First-principles data

* a Si dangling bond (backed by two Si and one O) near the interface of HfO2 on Si(001), 0.6 Å into the Si from interface 2, the lower (001) face of Si against HfO2, total charge 0, reaction: Si-H + HF → Si-F + H2: RPBE + transition-state theory with a kT/h prefactor (remark: one path at one site in one model; not checked against measurements) log10 of the zero-point-corrected forward rate per second (at 125 °C) 2.7, log10 of the zero-point-corrected forward rate per second (at 400 °C) 7.1, log10 of the zero-point-corrected reverse rate per second (at 125 °C) -14.5, log10 of the zero-point-corrected reverse rate per second (at 400 °C) -3.1